rev-vdW-DF2//r2SCAN+rVV10 gives the reaction SiH2Cl2 → SiH2Cl* + Cl* (dissociative adsorption) on bare anatase TiO2(101) (1.16 nm² cell) (remark: r2SCAN+rVV10 missed its lab check on barriers; other bonds change too) an activation energy from the adsorbed state of 0.28 eV, a transition-state energy relative to the separated reactants of -0.35 eV, an E_b,rev from an intermediate state of 0.95 eV and an overall barrier E_b (biggest climb from any state to a downstream state in the energy diagram) of 0.28 eV.
DFT-HSE06 gives C on Al's site next to a vacancy of Al in α-Al2O3 [R-3c] (charge +1, spin 3/2, about C1 symmetry, nucleus: O with 4 Al at 1.86 to 2.04 Å, 9.98 Å from the atom with the most spin) (remark: a state with opposed spins is lower; the ground state is unsure) a ¹⁷O A_iso of -9.44 MHz, a ¹⁷O anisotropic HFCC A_aniso (A∥ = A_iso + 2A_aniso) of -7.97 MHz, a ¹⁷O NQCC of 3.23 MHz, an EFG asymmetry parameter η of 0.64, a N↑ − N↓ in the atom's Voronoi cell of 0.136 electrons and an integrated s spin density inside the atomic PAW sphere of 0.005 electrons.
r2SCAN+rVV10 with HSE06 band edges gives Ni on Al's site in GaAlSb2 [P-4m2] (an ordered alloy, in the growth that favours it most, with chemical potentials relative to the elements of -0.86 eV for Ni and -0.48 eV for Al) (remark: the defect may not keep this charge in a larger cell; not checked against measurements) an E_f(q = +1, E_F = E_VBM) of 2.35 eV and an E_f(q = -3, E_F = E_VBM) of 4.98 eV.
HSE06 ΔSCF on r2SCAN+rVV10 geometries predicts that a Ta atom (in C6H20N4Ta; bonded to 4 N, and to O of the surface) of the adsorbed product of the step O-Ta(NMe2)4* + NH3 → O-Ta(NH2)(NMe2)3* + HNMe2 (earlier: Ta(NMe2)5 binds at O-H and loses NMe2 as HNMe2) on (101) face of alpha-cristobalite SiO2 carrying 4.9 hydroxyls per square nanometre as single silanols (surface coverage 0.61 nm⁻²) (remark: its lab check passed, but had no case like this; its calibration, in a metal, may not carry over; the product may have lower forms; less sure for a transition metal in a compound) has a Ta 4f7/2 BE (vs. E_vac of the adsorbate-free surface, one-point calibration to experiment) of 30.65 eV.
DFT-PBEsol gives niobium atoms randomly occupying aluminum lattice sites in copper dialuminide [I4/mcm] (11.9 defects per 100 lattice sites, i.e. 18% of the Al sublattice) a density of states at the Fermi level of 0.42 states/(eV atom).
RPBE predicts that a Si3≡Si• dangling bond near the HfO2/Si(001) interface (0.7 Å into the Si from interface 2, the lower (001) face of Si against HfO2, total charge 0, reaction: Si-F + H2O → Si-OH + HF) (remark: one path at one site in one model; an end point may not be fully relaxed; the path dips below its start; the path dips below its end; not checked against measurements) has a ΔE_rxn of 0.24 eV.
DFT-r2SCAN gives a near-interface Ge dangling bond (back-bonds to 2 Ge, 1 O) with its Ge replaced by B, GeO2 on Ge(001) (distance from interface 1 into the Ge: 0.8 Å) (remark: one site in one model; not checked against measurements) a passivation reaction energy (negative if exothermic) exchanging atoms with α-rhombohedral B and Ge (Fermi level at mid-gap of Ge) of -0.66 eV.
G0W0@ωB97X-D3(BJ)//ωB97X-D3(BJ) predicts that gaseous SiF3(iPr-amd) (name: (N,N'-diisopropylacetamidinato)trifluorosilane) has a vertical ionization energy from occupied level 13 (counted from the HOMO, degenerate levels as one) of 14.8 eV, a vertical ionization energy from occupied level 14 (counted from the HOMO, degenerate levels as one) of 14.9 eV, a vertical ionization energy from occupied level 15 (counted from the HOMO, degenerate levels as one) of 14.9 eV, a vertical ionization energy from occupied level 16 (counted from the HOMO, degenerate levels as one) of 15.3 eV, a vertical ionization energy from occupied level 17 (counted from the HOMO, degenerate levels as one) of 15.5 eV and a vertical ionization energy from occupied level 18 (counted from the HOMO, degenerate levels as one) of 15.6 eV.
DFT-r2SCAN predicts that an ordered substitutional alloy with Ga occupying 1/16 of the Mo sites in molybdenum [Im-3m] (charge-neutral Mo15Ga cell with Pm-3m symmetry) (remark: good to about 1 Å³) has a misfit volume per Ga solute atom with respect to the pure host of -1.2 Å3.
RPBE//rev-vdW-DF2 predicts that the reaction Si2H6* → SiH3SiH2* + H* on Si-terminated NbSi2(10-12) precovered with 6.5 Br per nm² (1.53 nm² cell) (remark: the surface itself rearranges; an adsorbed state may be short-lived; the saddle has no imaginary mode on a rigid slab; DFT didn't follow the whole path; the reactant is unbound in this method, so this means little) has an activation barrier relative to the adsorbed reactant of 1.10 eV.
B3LYP-D4/C-PCM gives the third transition state in the aqueous cleavage of the Si-O bond of SiF3-OAl(OH)2(H2O) (a cluster model of a silicate of Al) by water (3 further explicit waters, in pure water, associative path; at this point: Si-O breaks) a Si–O_LG distance (LG: leaving group) of 2.718 Å and an imaginary frequency magnitude of 47 1/cm.
binary-encounter-Bethe (BEB) theory on G0W0 levels//ωB97X-D3(BJ) predicts that gaseous Ru(C2H4) (name: (ethylene)ruthenium) (remark: not checked against measurements) has a k_iz (Maxwellian, T_e = 2 eV) of 1.8e-15 m³/s, a k_iz (Maxwellian, T_e = 3 eV) of 8.8e-15 m³/s, a k_iz (Maxwellian, T_e = 5 eV) of 3.8e-14 m³/s and a k_iz (Maxwellian, T_e = 10 eV) of 1.4e-13 m³/s.
r2SCAN + harmonic transition-state theory predicts that an O vacancy close to the interface of polar 4H-SiC surfaces with nitrided SiO2 (5.6 Å into the amorphous SiO2 from interface 1, the Si face, (0001), of 4H-SiC against nitrided SiO2, total charge 0, reaction: Si-Si + H2O → Si-OH + H-Si) (remark: one path at one site in one model; may include a change elsewhere in the stack; only H's modes are counted, with one too many at the saddle; no tunnelling; not checked against measurements) has a deuterium kinetic isotope effect (k_H/k_D) on the forward rate constant at 125 °C of 1.4, a deuterium kinetic isotope effect (k_H/k_D) on the forward rate constant at 400 °C of 1.2, a hydrogen/deuterium rate ratio of the back reaction at 125 °C of 0.7 and a hydrogen/deuterium rate ratio of the back reaction at 400 °C of 0.9.
TASK on r2SCAN geometries predicts that ZnO (hexagonal, P63mc) with 6.25% Hf occupancy on the Zn site (2.6×10²¹ cm⁻³) (neutral impurities periodically arranged on sites of 3m symmetry, undoped crystal's r2SCAN cell dimensions, no spin-orbit interaction) (remark: the same calculation in HSE06 missed its lab check; another form is close in energy, and other methods may prefer it; the Fermi level is uncertain) has a Fermi level position with respect to the valence band edge (E_F − E_v) of 3.891 eV and an increase in the optical gap ΔE_g,opt of 2.182 eV.
HISS predicts that interstitial H in amorphous In-Hf-Zn-O with an In:Hf:Zn atomic ratio of 3:1:2 (E_F − E_CBM = 0, Δμ = 0 with respect to ½H2) (remark: a learned potential made the glass; not checked against measurements) has a sample-to-sample standard deviation of E_form at the most favourable site, charge state +1 of 0.19 eV and a sample-to-sample standard deviation of the defect formation energy at the lowest-energy site (q = -1, only hydride configurations counted at q = -1) of 0.24 eV.
RPBE//rev-vdW-DF2 predicts that the reaction SiH4* → SiH3* + H* on Si-terminated tetragonal MoSi2(112) precovered with 3.6 (Cp) per nm² (1.65 nm² cell) (remark: the barrier may be too high, as the path starts above the reactants' lowest state; the layer rearranges into a higher form than its reference, and a lower one may exist; the search may have missed a lower arrangement of the layer) has a transition-state level on the energy profile, with the gas-phase reactant as zero of 1.61 eV.
DFT-r2SCAN gives Mg on Hf's site in HfC [Fm-3m] (remark: not checked against measurements) a solution energy of Mg relative to bulk Mg and bulk Hf of 4.66 eV.
r2SCAN+rVV10 gives SiH3 adsorbate on Si(111) with a complete Si–H termination layer (molecular adsorbate, areal density 0.87 nm⁻²) (remark: at best metastable, as a reacted form is lower in r2SCAN+rVV10) an E_def,surf of 0.03 eV, an adsorbate distortion energy of 0.00 eV, an interaction energy of the strained adsorbate and surface in the distortion/interaction analysis of -0.24 eV, an E_c^nl contribution to E_ads of -0.15 eV, an adsorption-induced change in zero-point energy of 0.06 eV and a maximum harmonic frequency of the adsorbate of 2219 1/cm.
RPBE on r2SCAN geometries gives interstitial Ge in amorphous W39Si23N38 (geometry-optimized from the largest cavities, site average) (remark: the same calculation in r2SCAN missed its lab check; a learned potential made the glass; the glass settled further at some sites; single hops understate the barrier to diffusion) a minimum single-hop barrier of 1.32 eV and a solution energy at the saddle point of the lowest-barrier hop, relative to bulk Ge of 2.28 eV.
DD-PBE0 on HSE06 geometries predicts that a N_O-H_i pair in magnesium oxide [Fm-3m] (charge +1, spin 1/2, about Cs symmetry, nucleus: O with 6 Mg at 2.10 to 2.16 Å and 1 H at 2.15 Å, 2.91 Å from the atom with the most spin, mean of 2 alike) has a ¹⁷O A_iso of -2.77 MHz, a ¹⁷O anisotropic HFCC A_aniso (A∥ = A_iso + 2A_aniso) of -3.40 MHz, a ¹⁷O NQCC of 0.72 MHz and a N↑ − N↓ in the atom's Voronoi cell of 0.017 electrons.
PBEsol on HSE06 geometries predicts that a C_O-F_O pair in monoclinic zirconia (charge 0, spin 1/2, on the O site with 4 Zr at a mean 2.21 Å and the O site with 3 Zr at a mean 2.09 Å, about C1 symmetry, nucleus: Zr with 6 O at 2.07 to 2.33 Å and 1 C at 2.20 Å, 2.2 Å from the atom with the most spin) (remark: this charge is never the stable one; the sign means little, as η is near 1) has a ⁹¹Zr nuclear quadrupole coupling constant (NQCC) of -30.3 MHz.
LAK on r2SCAN geometries gives an O atom (bonded to 3 In; 2.75 Å from the defect) at an O vacancy holding one H (charge +1; as H on metal; the missing O was bonded to 4 In; nearest metals In at 2.0 Å, In at 2.2 Å, In at 2.2 Å, In at 2.3 Å and Ga at 3.3 Å) in amorphous In-Ga-Zn-O (In:Ga:Zn = 3:2:1) (remark: such values missed their lab check; a learned potential made the glass) a ¹⁷O C_Q of 5.77 MHz.
PBEsol + Landauer transport gives the O-doped Σ3 (111)[1-10] coherent twin grain boundary of fcc Ir (occupying Ir lattice sites, 1.3 solutes per nm²) (remark: the same calculation in r2SCAN missed its lab check on pure metals' clean boundaries; may not be converged) a change in specific resistance relative to the clean grain boundary of 0.117 fΩ m², an area-normalized resistance of 0.214 fΩ m², an average probability of electron reflection of 29.1 % and a Landauer–Büttiker conductance per unit area of 1.359 ×10¹⁵ S/m².
RPBE on rescaled rev-vdW-DF2 geometries predicts that one Zr atom filling a single Si vacancy 0.6 Å beneath the Co/Si-terminated (100) facet of CoSi (remark: the same calculation in rev-vdW-DF2 missed its lab check on pure metals; the clean slab may be magnetic) has a ΔE_sub (Zr from Zr(s), Si to Si(s)) of 0.34 eV.
rev-vdW-DF2 predicts that the elementary step CHNC* → CH* + CN* on CoSi2(110) with mixed Co/Si termination (remark: this method missed its lab check) has an activation barrier relative to the adsorbed reactant of 1.19 eV.
DFT-r2SCAN predicts that a S_i center in tungsten carbide [P-6m2] (alternative low-energy site, S kicks out a host C atom and occupies its site, coordinated by 6 W and 9 C, 0.05 Å from the nearest ideal C position, with host C displaced off-lattice) has a ħω_min of the three S normal modes (frozen host) of 58 meV, a ħω_2 of S in the frozen host (ω_1 ≤ ω_2 ≤ ω_3) of 58 meV and a highest of the three localised-mode energies of sulfur (frozen host) of 61 meV.
HSE06 at r2SCAN's lattice predicts that Cu on Ga's site next to N on As's site in zinc-blende GaAs [F-43m] (charge -2, C3v symmetry, local vibrational mode: the highest of 2, 2-fold degenerate) has a vibrational wavenumber in the harmonic approximation using a cell with 64 sites and a single k point of 544 1/cm.
PBE0-D3(BJ)/SMD//B3LYP-D4 predicts that the aqueous cleavage of the Sn-O bond of Sn(CH3)2(OH)-OSn(OH)2CH3 (a cluster model of a tin-oxo resist) by OH⁻ (3 further explicit waters, etchant at 1 mol/L, hydrolysis) (remark: this method missed its lab check; includes the metal's uptake of water; the metal may hold too few waters; forms with a further bridge, which can be much lower, were left out) has a Gibbs free energy of association of the separated reactants into the reactant complex at 25 °C of -17.5 kJ mol⁻¹ and a product-complex free energy at 25 °C, referenced to the free reactants of -16.7 kJ mol⁻¹.
ωB97M-V//r2SCAN+rVV10 gives OH adsorbate on an AlN(10-10) slab whose top Al each carry one F and whose top N each carry one H (molecular adsorbate, areal density 1.08 nm⁻²) (remark: not checked against measurements; a bond of the surface opens) an adsorption energy (negative if bound) of -0.68 eV.
DFT-r2SCAN predicts that an O atom (bonded to 3 In and 1 Zn; 2.65 Å from the defect) at an O vacancy with one H 2.9 Å away (charge -1; as H on metal; the missing O was bonded to 2 In, 1 Ga and 1 Zn; the metals nearest to the vacant site are Ga at 1.4 Å, In at 2.0 Å, In at 2.2 Å, Zn at 2.4 Å and Ga at 3.2 Å) in amorphous In-Ga-Zn-O (In:Ga:Zn = 3:1:1) (remark: not checked against measurements; a learned potential made the glass; the structure isn't a minimum in HSE06; it may ionize in a larger cell; metals trap two of the electrons, and in HSE06 such forms are almost never as stable as charge +1; without the cell's charged background, about 0.2 eV higher per unit of positive charge; with the core hole its sign may differ) has an initial-state oxygen 1s core-electron binding energy minus its mean value in the film without defects of 0.58 eV and an O 1s binding energy shift in the initial-state approximation, relative to the same atom without the defect of 0.05 eV.
ωB97M-V//ωB97X-D3(BJ) gives the gas-phase dissociation Ti(vinyl)(NMe2)3⁺ (rearranged) → Ti(vinyl)(NMe2)2 + NMe2⁺ (rearranged) (remark: not checked against measurements) a reaction energy for dissociation at 0 K of 1.99 eV.
DFT-HSE06 predicts that O-deficient site (V_O) with 2 H added, close to the a-HfO2/a-SiO2 interface (at a depth of 2.7 Å in amorphous HfO2 from interface 1) (remark: one site in one model; the passivant doesn't stay bonded at the defect) has a total spin magnetic moment (q = +4) of 0.00 μB.